We ran r²SCAN on YScMo2C3 in Cm and found that its single-crystal elastic constant C44 is 83.2 GPa, its single-crystal elastic constant C55 is 77.9 GPa, its single-crystal elastic constant C66 is 88.1 GPa, its single-crystal elastic constant C15 is -31.7 GPa, its single-crystal elastic constant C25 is -0.9 GPa and its single-crystal elastic constant C35 is -5.4 GPa.